DFT results

Task: estimate the PET-MAD-S 1.6 (machine-learned potential) result for TaPb2CGe2 (P3m1) (at 1.5 GPa).
Answer: V/N 21.6 Å^3/atom